1. AgMgRbTe2 (I-4m2, #119): SCAN calculated E_gap 1.93 eV
2. seleninyl fluoride (P21/m, #11), under 3 GPa pressure: HSE06+D3 calculated E_gap 5.44 eV
3. Ir7NiTa4 (C2/m, #12): HSE06 calculated E_gap 0.00 eV
4. BTeF (Amm2, #38): DD-r²SCANH calculated E_gap 3.00 eV
5. In2GaBP4 (Amm2, #38): DD-r²SCANH calculated E_gap 0.99 eV
6. Ba2AgCuP2 (P-6m2): HSE06 (remark: doubtful) calculated E_gap 0.47 eV
7. Cs3H2Br (P-3m1, #164): AM05 calculated E_gap 2.75 eV
8. WNbO4 (Pm, #6): HSE06+D3(BJ) calculated E_gap 0.00 eV
9. SnCs2Cl2I2 (I4/mmm, #139), (100) biaxial strain, ε = +0.8%: LDA calculated E_gap 1.13 eV [measured: unstrained SnCs2Cl2I2 (I4/mmm): band gap = 2.62 eV]
10. AlIn4Sb5 (I-4m2, #119): B3LYP calculated E_gap 0.63 eV
11. Ag3CuAu4Sc4 (I4mm, #107): HISS calculated E_gap 0.00 eV
12. NbWGe2Si2 (Cm, #8): HSE06 calculated E_gap 0.00 eV